compound, space group, functional, ρ_calc [g/cm³], average nearest-neighbor distance ⟨d_NN⟩ [angstrom], cell length a [angstrom], b-axis length [angstrom], lattice parameter c [angstrom], average of the 6 shortest interatomic distances from the Sb site [angstrom]
Sb₃N₅, "Cmcm, no. 63", GGA-PBEsol, 6.573, 2.058, 4.013, 10.57, 10.37, 2.130